{"compound": "amorphous oxide of tin and zinc, metal atomic ratio 2:1", "method": "r2SCAN", "remark": "a learned potential made the glass", "average length of Sn-O bonds [Å]": 2.084, "average length of Zn-O bonds [Å]": 2.039}